With PBE+D3(BJ), we obtain for HfPtSe₆Sn [P3m1] a cell volume per atom of 23 Å^3/atom.